At the HSE06 on r²SCAN geometries level, an O atom (bonded to 2 In, 1 Ga and 1 Zn; 3.11 Å from the defect) at an O vacancy holding one H (charge -1; as H on metal; the missing O was bonded to 2 In and 2 Zn; nearest metals Zn at 2.0 Å, In at 2.3 Å, In at 2.4 Å, Ga at 2.5 Å and Zn at 2.6 Å) in a-InGaZnO (In:Ga:Zn = 3:1:1) (remark: such values missed their lab check; a learned potential made the glass; it may ionize in a larger cell; metals trap two of the electrons, and in HSE06 such forms are almost never as stable as charge +1) shows a C_Q(¹⁷O) of 3.05 MHz.
At the DFT (r2SCAN) level, an O atom (bonded to 1 In and 3 Ga; 2.49 Å from the defect) at interstitial H (charge +1; as a hydroxyl; nearest metals Ga at 2.5 Å, Zn at 2.5 Å, Zn at 2.7 Å, Ga at 2.7 Å and Ga at 2.8 Å) in amorphous InGaZnO4 (a-InGaZnO4) (remark: such values missed their lab check; a learned potential made the glass; includes a lasting rearrangement of the glass) shows a C_Q(¹⁷O) of -3.00 MHz and an electric-field-gradient (EFG) asymmetry η of 0.43.
At the r²SCAN with semicore states level, an O atom (bonded to 4 In at 2.15 to 2.33 Å) in amorphous In-Ga-Zn oxide (In:Ga:Zn = 10:1:1) (defect-free, quenched sample 4) (remark: such values missed their lab check; a learned potential made the glass) shows a C_Q(¹⁷O) of -2.18 MHz.
According to LAK on r²SCAN geometries, an O atom (bonded to 2 In and 1 Zn; 3.19 Å from the defect) at an O vacancy holding one H (charge +1; as H on metal; the missing O was bonded to 3 In; nearest metals In at 2.0 Å, In at 2.1 Å, In at 2.8 Å, In at 3.3 Å and In at 3.7 Å) in amorphous InZnO_x (In/Zn = 2/1) (remark: such values missed their lab check; a learned potential made the glass) has a C_Q(¹⁷O) of 4.77 MHz.
According to LAK on r²SCAN geometries, an O atom (bonded to 1 In, 1 Ga and 1 Zn; 2.77 Å from the defect) at an O vacancy holding one H (charge -1; as H on metal; the missing O was bonded to 1 Ga and 3 Zn; nearest metals Ga at 1.6 Å, Zn at 1.6 Å, Ga at 2.0 Å, Ga at 3.2 Å and Ga at 3.3 Å) in a-InGaZnO (In:Ga:Zn = 1:3:2) (remark: such values missed their lab check; a learned potential made the glass; it may ionize in a larger cell; metals trap two of the electrons, and in HSE06 such forms are almost never as stable as charge +1) has a C_Q(¹⁷O) of 3.63 MHz.
At the LAK on r²SCAN geometries level, an O atom (bonded to 3 In and 1 Ga at 1.90 to 2.30 Å) in a-InGaZnO (In:Ga:Zn = 2:3:1) (pristine, quenched model 2) (remark: such values missed their lab check; a learned potential made the glass) shows a C_Q(¹⁷O) of -2.14 MHz.
According to r²SCAN with semicore states, an O atom (bonded to 3 In at 2.10 to 2.16 Å) in amorphous InGaO_x (In/Ga = 3/1) (pristine, quenched model 1) (remark: such values missed their lab check; a learned potential made the glass) has a C_Q(¹⁷O) of 5.17 MHz.
According to LAK on r²SCAN geometries, an O atom (bonded to 3 In and 1 Zn; to 3 In without the defect; 2.72 Å from the defect) at an O vacancy holding one H (charge -1; as H on metal; the missing O was bonded to 3 In; nearest metals In at 1.9 Å, In at 2.2 Å, In at 2.4 Å, In at 2.5 Å and Ga at 3.6 Å) in a-InGaZnO (In:Ga:Zn = 5:1:6) (remark: such values missed their lab check; a learned potential made the glass; it may ionize in a larger cell; metals trap two of the electrons, and in HSE06 such forms are almost never as stable as charge +1; includes a lasting rearrangement of the glass) has a C_Q(¹⁷O) of 1.73 MHz.
At the LAK on r²SCAN geometries level, an O atom (bonded to 1 In and 2 Ga; 2.63 Å from the defect) at interstitial H (charge -1; as H on metal; nearest metals Zn at 1.7 Å, Ga at 1.7 Å, Zn at 2.8 Å, Zn at 2.9 Å and Ga at 3.1 Å) in a-InGaZnO (In:Ga:Zn = 5:1:3) (remark: such values missed their lab check; a learned potential made the glass; usually not the lowest form at this charge; includes a lasting rearrangement of the glass) shows a C_Q(¹⁷O) of 4.37 MHz.
At the HSE06 on r²SCAN geometries level, an O atom (bonded to 2 In and 1 Ga; 3.58 Å from the defect) at interstitial H (charge -1; as a hydroxyl; nearest metals Ga at 2.4 Å, In at 2.4 Å, Ga at 2.4 Å, In at 2.7 Å and Ga at 2.7 Å) in amorphous InGaO_x (In/Ga = 2/1) (remark: such values missed their lab check; a learned potential made the glass; the structure isn't a minimum in HSE06; metals trap two of the electrons, and in HSE06 such forms are almost never as stable as charge +1) shows a C_Q(¹⁷O) of 4.47 MHz.
According to HSE06 on r²SCAN geometries, an O atom (bonded to 2 In and 2 Zn; 2.51 Å from the defect) at interstitial H (charge -1; as H on metal; nearest metals In at 1.8 Å, In at 2.3 Å, Zn at 2.4 Å, Zn at 3.0 Å and Zn at 3.1 Å) in amorphous In-Ga-Zn oxide (In:Ga:Zn = 2:1:1) (remark: such values missed their lab check; a learned potential made the glass; usually not the lowest form at this charge) has a C_Q(¹⁷O) of -1.56 MHz.
According to HSE06 on r²SCAN geometries, an O atom (bonded to 3 In and 1 Ga; 2.64 Å from the defect) at an O vacancy holding one H (charge +1; as H on metal; the missing O was bonded to 2 In and 2 Ga; nearest metals Ga at 1.8 Å, Ga at 2.0 Å, In at 2.3 Å, In at 2.4 Å and Ga at 3.4 Å) in a-InGaZnO (In:Ga:Zn = 4:1:1) (remark: such values missed their lab check; a learned potential made the glass) has a C_Q(¹⁷O) of 3.48 MHz.
At the r²SCAN with semicore states level, an O atom (bonded to 1 In and 2 Ga at 1.86 to 2.15 Å) in amorphous InGaO_x (In/Ga = 1/5) (pristine, quenched model 1) (remark: such values missed their lab check; a learned potential made the glass) shows a C_Q(¹⁷O) of 6.71 MHz.
According to LAK on r²SCAN geometries, an O atom (bonded to 3 Ga; 2.17 Å from the defect) at an O vacancy (charge +2; the missing O was bonded to 3 Ga and 1 Zn; nearest metals Ga at 2.1 Å, Ga at 2.3 Å, Ga at 2.8 Å, Zn at 2.9 Å and Ga at 3.1 Å) in amorphous GaZnO_x (Ga/Zn = 5/1) (remark: such values missed their lab check; a learned potential made the glass; includes a lasting rearrangement of the glass) has a C_Q(¹⁷O) of 4.66 MHz.
According to DFT (r2SCAN), an O atom (bonded to 1 In and 3 Zn; 2.64 Å from the defect) at interstitial H (charge -1; as H on metal; nearest metals Ga at 1.6 Å, In at 2.2 Å, Zn at 3.2 Å, Zn at 3.3 Å and Zn at 3.3 Å) in amorphous In-Ga-Zn oxide (In:Ga:Zn = 3:1:2) (remark: such values missed their lab check; a learned potential made the glass; usually not the lowest form at this charge) has a C_Q(¹⁷O) of 2.39 MHz and an electric-field-gradient (EFG) asymmetry η of 0.39.
According to LAK on r²SCAN geometries, an O atom (bonded to 2 In and 2 Ga; 2.98 Å from the defect) at interstitial H (charge +1; as a hydroxyl; nearest metals Ga at 2.5 Å, Zn at 2.6 Å, In at 2.8 Å, In at 2.8 Å and In at 3.0 Å) in a-InGaZnO (In:Ga:Zn = 2:2:1) (remark: such values missed their lab check; a learned potential made the glass) has a C_Q(¹⁷O) of -3.19 MHz.
At the LAK on r²SCAN geometries level, an O atom (bonded to 1 Ga and 2 Zn; 2.88 Å from the defect) at an O vacancy holding one H (charge +1; as H on metal; the missing O was bonded to 1 In and 2 Zn; nearest metals Zn at 1.9 Å, In at 2.1 Å, Zn at 2.4 Å, Zn at 3.0 Å and Zn at 3.0 Å) in a-InGaZnO (In:Ga:Zn = 1:3:6) (remark: such values missed their lab check; a learned potential made the glass; the sign means little, as η is near 1) shows a C_Q(¹⁷O) of 1.84 MHz.
At the LAK on r²SCAN geometries level, an O atom (bonded to 1 Ga and 3 Zn; 3.43 Å from the defect) at an O vacancy (charge 0; the missing O was bonded to 1 Ga and 2 Zn; nearest metals Ga at 1.5 Å, Zn at 1.6 Å, Zn at 2.0 Å, Ga at 3.1 Å and Zn at 3.6 Å) in amorphous GaZnO_x (Ga/Zn = 1/2) (remark: such values missed their lab check; a learned potential made the glass) shows a C_Q(¹⁷O) of -1.64 MHz.
According to r²SCAN with semicore states, an O atom (bonded to 1 In and 3 Zn at 1.97 to 2.19 Å) (the higher in coupling of 2 such) in a-InGaZnO (In:Ga:Zn = 1:1:4) (pristine, quenched model 2) (remark: such values missed their lab check; a learned potential made the glass) has a C_Q(¹⁷O) of 2.74 MHz.
At the HSE06 on r²SCAN geometries level, an O atom (bonded to 1 In and 2 Ga; 3.32 Å from the defect) at interstitial H (charge -1; as a hydroxyl; nearest metals In at 2.6 Å, In at 2.8 Å, Ga at 2.9 Å, Ga at 3.0 Å and Ga at 3.4 Å) in amorphous InGaO_x (In/Ga = 1/2) (remark: such values missed their lab check; a learned potential made the glass; metals trap two of the electrons, and in HSE06 such forms are almost never as stable as charge +1) shows a C_Q(¹⁷O) of 5.64 MHz.
At the DFT (r2SCAN) level, an O atom (bonded to 1 Ga and 2 Zn; 3.79 Å from the defect) at an O vacancy holding two H (charge 0; as two H on metals; the missing O was bonded to 4 Zn; nearest metals Zn at 1.7 Å, Zn at 1.8 Å, Zn at 2.8 Å, Zn at 2.9 Å and Zn at 3.7 Å) in amorphous GaZnO_x (Ga/Zn = 1/5) (remark: such values missed their lab check; a learned potential made the glass) shows a C_Q(¹⁷O) of 5.63 MHz and an electric-field-gradient (EFG) asymmetry η of 0.52.
At the HSE06 on r²SCAN geometries level, an O atom (bonded to 2 Ga and 1 Zn; 2.74 Å from the defect) at an O vacancy (charge 0; the missing O was bonded to 2 Ga and 2 Zn; nearest metals Zn at 1.7 Å, Ga at 1.8 Å, Ga at 1.8 Å, Zn at 2.6 Å and Zn at 3.1 Å) in amorphous GaZnO_x (Ga/Zn = 1/1) (remark: such values missed their lab check; a learned potential made the glass; the sign means little, as η is near 1) shows a C_Q(¹⁷O) of -4.54 MHz.
According to LAK on r²SCAN geometries, an O atom (bonded to 1 In and 1 Ga; 3.89 Å from the defect) at an O vacancy (charge +2; the missing O was bonded to 2 In and 2 Ga; nearest metals Ga at 2.3 Å, In at 2.3 Å, Ga at 2.6 Å, In at 2.6 Å and In at 3.4 Å) in amorphous In-Ga-Zn oxide (In:Ga:Zn = 4:2:3) (remark: such values missed their lab check; a learned potential made the glass; the sign means little, as η is near 1) has a C_Q(¹⁷O) of 4.87 MHz.
At the DFT (r2SCAN) level, an O atom (bonded to 4 In; 2.62 Å from the defect) at interstitial H (charge -1; as H on metal; nearest metals In at 1.9 Å, In at 2.0 Å, In at 2.8 Å, In at 2.8 Å and In at 3.1 Å) in amorphous In2O3 (remark: such values missed their lab check; a learned potential made the glass; usually not the lowest form at this charge; includes a lasting rearrangement of the glass) shows a C_Q(¹⁷O) of -2.25 MHz and an electric-field-gradient (EFG) asymmetry η of 0.23.